Simulation summary

Task: estimate the r²SCAN+SOC result for Sc2HfZn6 intermetallic (P6/mmm).
Answer: DOS near E_F (about ±0.2 eV) 0.678 states/eV per atom

Task: estimate the r2SCAN meta-GGA result for the (10-10) face of Zr6GaBi2 intermetallic (P-62m) (13.3-Å-thick slab).
Answer: DOS near E_F (about ±0.2 eV) 0.895 states/eV per atom

Task: estimate the rMS-RPBEl result for the (10-10) face of Hf6PtTe2 (hafnium platinum telluride) (P-62m) (13.2-Å-thick slab).
Answer: DOS near E_F (about ±0.2 eV) 0.857 states/eV per atom

Q: What does DFT (PBEsol) give for the (100) face of NiCu2Si (nickel copper silicide) (I-4m2) (3.6-Å-thick slab) (remark: doubtful)?
A: The DOS near E_F (about ±0.2 eV) is 0.440 states/eV per atom.

Task: estimate the GAM result for the (10-10) face of HfPdNiAl intermetallic (P6_3mc) (10.8-Å-thick slab).
Answer: DOS near E_F (about ±0.2 eV) 0.636 states/eV per atom

Q: What does r2SCAN meta-GGA give for the (100) face of Nb3Al2 intermetallic (P4/mbm) (10.4-Å-thick slab)?
A: The DOS near E_F (about ±0.2 eV) is 0.719 states/eV per atom.

Q: What does r2SCAN meta-GGA give for the (110) surface of MoCo2Al (P4/mmm) (7.6 Å film)?
A: The DOS near E_F (about ±0.2 eV) is 0.899 states/eV per atom.

Q: What does r2SCAN meta-GGA give for the (010) face of V5Ru6Si (vanadium ruthenium silicide) (Cmmm) (12.7-Å-thick slab)?
A: The DOS near E_F (about ±0.2 eV) is 0.940 states/eV per atom.

Task: estimate the r2SCAN meta-GGA result for the (11-20) face of CoCuSn4 intermetallic (R-3m) (4.4-Å-thick slab).
Answer: DOS near E_F (about ±0.2 eV) 0.682 states/eV per atom

Task: estimate the r2SCAN meta-GGA result for SrCuSn2 (Cmcm).
Answer: DOS near E_F (about ±0.2 eV) 0.315 states/eV per atom

Task: estimate the HSE06 hybrid DFT result for the AsLaRu2Si (100) surface (I4mm) (10.5-Å-thick slab).
Answer: DOS near E_F (about ±0.2 eV) 0.307 states/eV per atom

Q: What does rev-vdW-DF2 give for the (111) face of Mg6Ga2N (magnesium gallium nitride) (Fm-3m) (14.9-Å-thick slab)?
A: The DOS near E_F (about ±0.2 eV) is 0.415 states/eV per atom.